Calculated properties

SrTa2O6 (space group Pnma) was studied in HSE06, where its calculated E_g^dir equals 4.86 eV. Measurements on SrTa2O6 (Pnma) find a band gap of 4.4 eV (orthorhombic).
Within Boltzmann equation in r²SCAN, tetragonal scandium iridium oxide Sc₂IrO₆ (space group P4₂/mnm, tetragonal) (remark: without scattering by spins) is found to have a lattice thermal conductivity anisotropy ratio κ_max/κ_min at 300 K (BTE, r2SCAN) of 1.06, a minimum over directions of the lattice thermal conductivity κ_l at 300 K from r2SCAN Boltzmann transport of 13.27 W m-1 K-1 and a directionally averaged lattice thermal conductivity κ_L at 300 K from the r2SCAN phonon BTE of 13.55 W m-1 K-1.